According to HISS + one-dimensional multiphonon theory with HSE06 coupling, a Tc_Si center in β-Si3N4 (total magnetic moment 2 μB for q = +1 and 1 μB for q = 0) (remark: such values missed their lab check badly, and real capture can be far faster) has a direct multiphonon hole capture cross-section at room temperature, charge state 0 of 3.2e-20 cm². At the RPBE//r²SCAN+rVV10 level, the etch step (*Ge)2(*SiCl)GeCl → the surface without it + GeCl2(g) (GeCl2 leaving, with its neighbour's Cl; once the site has reacted with 1 Cl2) on Si0.5Ge0.5(100)-p(2×2) buckled-dimer surface, no adsorbates (simulation cell of 1.22 nm²) (remark: not checked against measurements; one random arrangement of the alloy; other bonds change too) shows a reaction energy (to the separated products, at the best site found) of 3.12 eV. According to LAK on r²SCAN geometries, an O atom (bonded to 3 In and 1 Zn; 1.65 Å from the defect) at interstitial H (charge +1; as a hydroxyl; nearest metals Ga at 2.4 Å, Zn at 2.4 Å, Zn at 2.6 Å, In at 2.6 Å and In at 2.7 Å) in amorphous In-Ga-Zn oxide (In:Ga:Zn = 3:2:1) (remark: such values missed their lab check; a learned potential made the glass) has a ¹⁷O NMR quadrupolar coupling parameter C_Q of 4.34 MHz. According to DD-r²SCAN, a Ru_Zn center in zincite (ZnO) (N↑ − N↓ equivalent to 0 μB at q = +2 and 1 μB at q = +1, higher-lying local minimum at q = +1) has a (+2/+1) level relative to the valence band maximum of 2.03 eV and a (+2/+1) level's depth below the conduction band minimum of 1.32 eV. At the r²SCAN on r²SCAN+rVV10 geometries level, an O atom (in C9H21O3Ti; bonded to C and Ti; accepting an H bond from O; one of 3 alike) of the adsorbed product of the step O-H* + Ti(OiPr)4 → O-Ti(OiPr)3* + iPrOH on hydroxylated β-Ga2O3(010), with 5.8 terminal OH and 5.8 bridging OH per nm² (coverage 0.73 per nm²) (remark: the product may have lower forms) shows a ground-state QTAIM charge of O of -1.19 e, a Q_Bader of O (final state, incl. core-hole charge) of -0.73 e, an extra electrons in the adsorbate's Bader volumes with the core hole relative to the ground state (overestimate of charge transfer) of 0.22 and a spread of the O 1s initial-state shifts across like atoms (highest minus lowest) of 0.31 eV. According to HSE06 hybrid DFT, W on In's site next to interstitial O in InGaZnO4 [P2/m] (with its cations ordered, on the In site with 6 O neighbours at a mean 2.19 Å, net spin 1 μB at charge +2 and 0 μB at charge +1, in a metastable form at charge +2) (remark: one charge is never the lowest (negative U); such energies were too low in their lab check) has a photon energy of vertical emission on electron capture at charge +2, if radiative of 0.80 eV and a vertical excitation energy from the VBM to the defect level, initial charge state +2 of 2.22 eV. According to r²SCAN+rVV10//rev-vdW-DF2, the dissociation of adsorbed AlH(CH3)2 into adsorbed Al(CH3)2 and H on Al/Co-terminated CoAl(110) with 14.3 preadsorbed Al atoms per nm² (in-plane cell area 0.91 nm²) (remark: the same calculation in rev-vdW-DF2 missed its lab check on clean surfaces' barriers; the slab's lower magnetic state isn't used) has an apparent activation barrier, referenced to the gas-phase reactant of -1.69 eV and a ΔEa,app (covered − clean), with gas-phase reference states of 1.13 eV. According to r²SCAN with a full core hole, an O atom (neighbours Zn at 1.97 Å (which has 4 O), Zn at 2.04 Å (4 O), In at 2.09 Å (5 O), In at 2.33 Å (6 O); 2.45 Å from the defect) at an O vacancy (charge 0; the missing O was bonded to 1 Ga and 3 Zn; nearest metals Ga at 1.4 Å, Zn at 1.7 Å, Zn at 1.8 Å, Zn at 2.5 Å and Zn at 3.5 Å) in amorphous indium gallium zinc oxide with an atomic ratio of In:Ga:Zn = 1:3:6 (1 eV broadening applied, energy calibrant: measured ZnO peak) (remark: such values missed their lab check; a learned potential made the glass) has a photon energy at which the O K-edge absorption cross section first reaches 0.25 Mb of 531.57 eV, an O K-edge XAS centroid (528–548 eV) of 538.46 eV, an O K-edge XANES peak energy (peak 1 of 3) of 533.3 eV, an O K-edge XAS peak position (peak 2 of 3) of 538.8 eV and an O K-edge XANES peak position (peak 3 of 3) of 541.4 eV. At the DFT (PBEsol) level, Si diffusion along the coincidence interface of Rh(111) with Ti-terminated TiN(111) (matched at 16:13 surface cells, rotated by 13.9°, TiN strained by -0.4% and -0.4%) (remark: the same calculation in r2SCAN missed its lab check; an idealized interface) shows an energy barrier for migration along [-101] of the pair formed by Si on a Rh site and a Rh vacancy of 1.63 eV and an energy barrier for migration along [1-21] of the pair formed by Si on a Rh site and a Rh vacancy of 1.63 eV. According to harmonic transition-state theory on r²SCAN+rVV10//rev-vdW-DF2, Si2H6(a) → SiH3SiH2(a) + H(a) on Si-terminated t-MoSi2(112) predosed to a coverage of 4.8 Cl atoms/nm² (in-plane cell area 1.24 nm²) (remark: the same calculation in rev-vdW-DF2 missed its lab check on clean surfaces' barriers; the surface itself rearranges; the layer rearranges into a higher form than its reference, and a lower one may exist; only an estimate, as no saddle converged) has a 200 °C forward rate constant, log10(k/s⁻¹) of 9.4, a 300 °C forward rate constant, log10(k/s⁻¹) of 9.8, a 400 °C forward rate constant, log10(k/s⁻¹) of 10.1 and a log10 of the site-normalized backward rate constant in s⁻¹ at unit coverages, 300 °C of 5.2. At the LDA on r²SCAN+rVV10 geometries level, an m-Hf0.5Zr0.5O2 (001) slab in vacuum (P21/c, 6 cation layers) (Hf/Zr planar ordering, 2×1 surface supercell, bare, 2 Sm_Hf and 1 V_O per 53 Å² cell, dopants in the outermost cation layer at the face that was at the lower vacuum level before doping) (remark: the same calculation in r2SCAN+rVV10 missed its lab check; includes a rearrangement of a face with the dopants in the middle) shows an E_seg (vs. film center, < 0 favorable) of -0.940 eV per Sm. According to PBEsol on HSE06 geometries, a Sc_Sn center in rutile SnO2 (charge +1, spin 1, about C2v symmetry, nucleus: Sn with 6 O at 2.00 to 2.18 Å, 2.18 Å from the atom with the most spin, mean of 2 alike) (remark: not a gapped ground state in this method; the isotropic part lacks core polarization) has an a_iso(¹¹⁹Sn) of 78.9 MHz and an A_dip(¹¹⁹Sn) (A∥ = A_iso + 2A_dip) of 1.68 MHz. At the RPBE on rescaled rev-vdW-DF2 geometries level, a single Ag dopant replacing a host atom 2.5 Å under the Mo(111) surface (remark: the same calculation in rev-vdW-DF2 missed its lab check on pure metals) shows a formation energy of substitutional Ag on the Mo site (referenced to the elemental solids) of 2.33 eV and an energy change on moving the impurity to this site from an equivalent site 5.2 Å below the surface of 0.06 eV. According to TASK on r²SCAN geometries, Si3Ge (P-4m2) with Mn on 6.25% of the Ge sites (7.5×10²⁰ cm⁻³) (ordered alloy, periodic array of neutral dopants, at the undoped r2SCAN lattice, no spin-orbit coupling) (remark: not checked against measurements; its carriers are neither clearly free nor bound) has an EC at 0.33 of ΓZ minus E_CBM (undoped host) of 0.254 eV and a doping-induced change in the energy of the conduction valley at 0.33 of the way along Γ→Z relative to the CBM of -0.059 eV. According to LAK on r²SCAN geometries, an O atom (bonded to 1 In and 3 Zn; 3.13 Å from the defect) at interstitial H (charge -1; as a hydroxyl; nearest metals Zn at 2.5 Å, Zn at 2.6 Å, Zn at 2.6 Å, Zn at 2.6 Å and In at 2.7 Å) in amorphous indium gallium zinc oxide with an atomic ratio of In:Ga:Zn = 1:1:2 (remark: such values missed their lab check; a learned potential made the glass; it may ionize in a larger cell; metals trap two of the electrons, and in HSE06 such forms are almost never as stable as charge +1; includes a lasting rearrangement of the glass) has a ¹⁷O NMR quadrupolar coupling parameter C_Q of 2.53 MHz. At the RPBE//rev-vdW-DF2 level, the reaction RuCp2* → Ru(cyclo[CCHCHCHCH])(Cp)* + H* on Al-terminated RuAl(100) precovered with 2.5 (Cp) per nm² (in-plane cell area 1.61 nm²) (remark: the saddle has no imaginary mode on a rigid slab; the barrier may be too low, as DFT didn't follow the whole path; DFT didn't follow the whole path) shows an apparent activation barrier, referenced to the gas-phase reactant of 3.06 eV.